Calculated properties

Crystal  Case  Functional  Remark  Work of adhesion (between the Nb and the upper Rh) [J/m²]
the fcc Rh(111) / 4 atomic planes of bcc Nb(110) / fcc Rh(111) junction  listed from the bottom up, matched at 11:9:11 surface cells, strained by up to 0.4%, each crystal's close-packed rows turned from the last one's by 5° then 5°, the two leads aligned  RPBE  the same calculation in r2SCAN missed its lab check; an idealized interface  4.39